Calculated properties

Compound	System	Method	Remark	Result
Ir diffusion along the (10-12)[1-210] symmetric tilt grain boundary in hcp Ru	-	DFT-PBEsol	the same calculation in r2SCAN missed its lab check	total activation energy for diffusion along [1-210] 4.02 eV; total activation energy for diffusion along [10-1-1] 4.50 eV; activation energy in the easiest direction minus the bulk value -1.68 eV; minimum Q_gb plus segregation energy, relative to lattice diffusion -1.65 eV
H diffusion in bulk fcc Cu	-	DFT-r2SCAN	this method missed its lab check	activation energy for diffusion (including any defect formation energy) 0.36 eV
Ti diffusion along the Σ5 (001) twist grain boundary in fcc Al	-	RPBE	the same calculation in r2SCAN missed its lab check	total activation energy for diffusion along [-130] 1.69 eV
Cu diffusion along the coincidence interface of Ru(0001) with N-terminated wurtzite AlN(000-1)	domain-matched at 4:3 surface unit cells, 30° twist, AlN carrying strains of 0.5% and 0.5%	DFT-PBEsol	the same calculation in r2SCAN missed its lab check; an idealized interface	total activation energy for diffusion along [2-1-10] 3.29 eV; total activation energy for diffusion along [01-10] 3.29 eV; activation energy in the easiest direction minus the bulk value -1.73 eV; minimum Q_gb plus segregation energy, relative to lattice diffusion -2.41 eV
boron grain boundary diffusion in fcc rhodium at the Σ9 (114)[1-10] symmetric tilt GB	-	RPBE	the same calculation in r2SCAN missed its lab check	total activation energy for diffusion along [1-10] 0.87 eV; total activation energy for diffusion along [22-1] 2.01 eV; activation energy in the easiest direction minus the bulk value -1.17 eV; minimum Q_gb plus segregation energy, relative to lattice diffusion -1.69 eV
Mn diffusing through the bulk of bcc Mo	-	DFT-PBEsol	the same calculation in r2SCAN missed its lab check	activation energy for diffusion (including any defect formation energy) 4.02 eV
Bi diffusion along the coincidence interface of Rh(111) with Ti-terminated TiN(111)	matched at 16:13 surface cells, rotated by 13.9°, TiN strained by -0.4% and -0.4%	RPBE	the same calculation in r2SCAN missed its lab check; an idealized interface	total activation energy for diffusion along [-101] 2.75 eV; total activation energy for diffusion along [1-21] 2.75 eV; activation energy in the easiest direction minus the bulk value -0.19 eV; minimum Q_gb plus segregation energy, relative to lattice diffusion -0.63 eV
O diffusion along the coincidence interface of Ru(0001) with Ti-terminated TiN(111)	matched at 16:13 surface cells, rotated by 13.9°, TiN strained by 0.3% and 0.3%	DFT-PBEsol	the same calculation in r2SCAN missed its lab check; an idealized interface	total activation energy for diffusion along [2-1-10] 1.78 eV; total activation energy for diffusion along [01-10] 1.78 eV; activation energy in the easiest direction minus the bulk value 0.74 eV; minimum Q_gb plus segregation energy, relative to lattice diffusion -2.99 eV
N diffusion along the coincidence interface of Ru(0001) with Si-terminated 3C-SiC(111)	domain-matched at 4:3 surface unit cells, 30° twist, SiC carrying strains of 1.4% and 1.4%	DFT-PBEsol	the same calculation in r2SCAN missed its lab check; an idealized interface	total activation energy for diffusion along [2-1-10] 1.66 eV; total activation energy for diffusion along [01-10] 1.66 eV; activation energy in the easiest direction minus the bulk value 0.59 eV; minimum Q_gb plus segregation energy, relative to lattice diffusion -1.06 eV